DFT results

We ran a mean-field microkinetic model on rev-vdW-DF2 (worse than guessing on published processes) on Ru thermal ALD on Ru(0001) with Ru(CO)5 as the precursor and CH3CH2OH as the co-reactant (doses: 10 Pa for 2 s then 100 Pa for 10 s, with 5 s purges) (remark: this model missed its lab check; the model has no sink for the precursor's carbon, so any that stays limits growth; unlimited, CVD-like growth from an endless supply of gas, with solid C favoured) and found that its net growth per cycle of ruthenium at a deposition temperature of 100 °C is 2.2 atoms/nm², its net growth per cycle of ruthenium at a deposition temperature of 200 °C is 1100 atoms/nm², its net growth per cycle of ruthenium at a deposition temperature of 300 °C is 74000 atoms/nm² and its net growth per cycle of ruthenium at a deposition temperature of 400 °C is 130000 atoms/nm². When a Ga atom (bonded to 4 O; 3.28 Å from the defect) at an O vacancy holding one H (charge +1; as H on metal; the missing O was bonded to 3 In and 1 Zn; nearest metals Zn at 1.8 Å, In at 2.2 Å, In at 2.4 Å, In at 2.6 Å and In at 3.2 Å) in amorphous 2:1:2 indium-gallium-zinc oxide is calculated with HSE06 on r²SCAN geometries (remark: such values missed their lab check; a learned potential made the glass; the sign means little, as η is near 1), the ⁷¹Ga quadrupole coupling C_Q (eQV_zz/h) is 17.4 MHz. We ran HSE06 on r²SCAN geometries on an H atom (neighbours Zn at 1.65 Å (which has 3 O), In at 1.85 Å (4 O); nearest O at 2.74 and 2.88 Å) at interstitial H (charge -1; as H on metal; nearest metals Zn at 1.7 Å, In at 1.9 Å, Ga at 3.1 Å, Ga at 3.4 Å and Zn at 3.4 Å) in low-density a-InGaZnO4 (ρ = 5.53 g/cm³) (remark: such values missed their lab check, which had only other elements; a learned potential made the glass; usually not the lowest form at this charge) and found that its ²H quadrupolar coupling constant (C_Q) is 0.081 MHz and its quadrupolar asymmetry parameter η_Q is 0.18. We ran DFT (r2SCAN) on the P_Hf defect in monoclinic hafnium dioxide in P2_1/c, #14 (charge +1, C1 symmetry, atom: the defect's P, with 4 O as neighbours) and found that its Einstein wavenumber ν̃_E in the stiffest direction with the remaining atoms held fixed is 761 cm-1, its second-highest vibrational wavenumber from the single-atom partial Hessian (all other atoms frozen) is 705 cm-1 and its lowest principal Einstein frequency of the atom with the rest of the lattice held fixed is 615 cm-1. When solid C12H28GeN2S3 (SMILES CN(C)CC(C)(C)[S][Ge]1([S-])[S]C(C)(C)C[N+]1(C)C) (molecular crystal, SG P21/c, 4 f.u./primitive cell) is calculated with r²SCAN+rVV10//rev-vdW-DF2 (remark: the same calculation in rev-vdW-DF2 missed its lab check on differences between like compounds), the static energy of sublimation ΔE_sub, phonons and molecular vibrations excluded is 142.7 kJ mol⁻¹ and the latent heat of sublimation at 298 K, estimated by subtracting 2RT from the static energy is 137.8 kJ mol⁻¹. We ran harmonic transition-state theory on rev-vdW-DF2 on the reaction cyclo[C(CC)CCHCHCHCH]* → cyclo[CCCHCHCHCH]* + C2* on Mo(111) (remark: this method missed its lab check on barriers) and found that its lg(k_fwd/s⁻¹) at 200 °C is 5.7, its lg(k_fwd/s⁻¹) at 300 °C is 7.0, its lg(k_fwd/s⁻¹) at 400 °C is 7.9 and its log10(k_rev/s⁻¹) at 300 °C, per site at unit coverages is 1.0. We ran B2GP-PLYP-D3(BJ)//ωB97X-D3(BJ) on the gas-phase dissociation Ti(CH2SiMe3)Cl3 → Ti(CH2SiMe3)Cl2 + Cl (remark: not checked against measurements) and found that its bond dissociation energy at 0 K is 4.38 eV. When the removal of one surface atom as PF3(g) on F/InP(110) with 20.4 F atoms nm⁻² adsorbed on the originally clean surface (1.47 nm^2 surface supercell) is calculated with rev-vdW-DF2//r²SCAN+rVV10 (remark: not checked against measurements; a rebuilt layer, which a real surface needn't reach; an upper bound), the E_removal (easiest site found, any ligands from the surface) is 0.27 eV. We ran ωB97M-V//ωB97X-D3(BJ) on the reaction CH2NH2⁺(g) → NH2⁺(g) + CH2(g) (parent molecule: aminomethyl radical) (remark: not checked against measurements) and found that its 0 K dissociation energy is 9.27 eV. When the gas-phase ion-pair formation e⁻ + IrS → Ir⁺ + S⁻ + e⁻ is calculated with r²SCAN-D4//ωB97X-D3(BJ) (remark: not checked against measurements; includes a large, rough spin-orbit shift; a ground state's spin is unsure), the thermochemical onset at 0 K is 11.33 eV. When gaseous Hf(NMe2)2(OEt) (name: bis(dimethylamido)(ethoxo)hafnium) is calculated with ωB97X-D3(BJ), the Hf partial atomic charge (Hirshfeld) is 0.56 e, the Hirshfeld charge q(NMe2) of each dimethylamido ligand is -0.17 e, the stockholder (Hirshfeld) charge on the EtO ligand is -0.22 e, the Hirshfeld spin population on the Hf atom is 0.93, the Hirshfeld spin population summed over the atoms of each NMe2 ligand is 0.02 and the Hirshfeld ρ_spin(OEt) is 0.02. We ran rev-vdW-DF2 on the band of the wag of SiH2 bonded to Cl and Ge (one mode per cell) at the reacting site after the step SiH2Cl2(g) → SiH2Cl* + Cl* (at neighbouring atoms of two dimers in one row (bare Ge and bare Ge)) on otherwise H-covered Si(001)-2×1 (2.4 nm² cell) (remark: not checked against measurements; the product may have lower forms) and found that its infrared band strength per cell for out-of-plane polarisation is 78 km/mol. We ran DFT (r2SCAN) on the Va_O-S_O associate in α-quartz silicon(IV) oxide in P3_221, #154 (μ_tot(q = 0) = 0 μB, μ_tot(q = -1) = 1 μB) (remark: the same atoms are lower as another defect; such energies were too low in their lab check) and found that its vertical photoionization energy for electron emission from charge state -1 is 1.75 eV and its E_em for hole capture at q = -1 (vertical, if radiative) is 4.85 eV. When a vacancy of Mg in MgO in Fm-3m (charge +2, spin 2, about D4h symmetry, nucleus: Mg with 6 O at 2.00 to 2.25 Å, 2.25 Å from the atom with the most spin, mean of 4 alike) is calculated with r²SCAN on HSE06 geometries (remark: HSE06, which gave the structure, may spread the hole too far; the isotropic part lacks core polarization), the A_iso(²⁵Mg) is 1.15 MHz and the ²⁵Mg axial hyperfine parameter b (A∥ = a + 2b) is -0.16 MHz. We ran scalar-relativistic PBE0 on a neutral H atom interacting with a neutral Mn atom in vacuum (lowest-energy state found, with respect to the isolated atoms) (remark: not checked against measurements) and found that its pair interaction energy at an interatomic distance of 0.25 Å is 392.6 eV, its pair interaction energy at an interatomic distance of 0.3 Å is 261.4 eV, its pair interaction energy at an interatomic distance of 0.35 Å is 178.2 eV, its pair interaction energy at an interatomic distance of 0.4 Å is 124.2 eV, its pair interaction energy at an interatomic distance of 0.45 Å is 88.43 eV and its pair interaction energy at an interatomic distance of 0.5 Å is 64.19 eV. When substitutional N on the O site in amorphous Ga-Zn-O (Ga:Zn = 1:5) (O site, originally CN = 4 with r(O–Zn) = 1.93, 1.95, 1.95, 2.02 Å) is calculated with HSE06 (relaxed in HSE06) (remark: a learned potential made the glass; not checked against measurements, and a related check on crystals missed; the RPA puts such levels lower in energy; one site in one model), the transition level (−1/+1) below E_c is 1.32 eV.